According to HSE06-D3(BJ)//r2SCAN+rVV10, the reaction O-As(NMe2)2* + H2O → O-As(NMe2)(OH)* + HNMe2 (co-reactant's ligand exchange; following O-H* + As(NMe2)3 → O-As(NMe2)2* + HNMe2; the grafted As is bonded to one O of the surface) on α-cristobalite SiO2(101) with 4.9 single silanols per nm² (1.63 nm² cell) has a lowest unoccupied level of the slab (after the step, with any gaseous product gone, relative to vacuum) of -1.02 eV.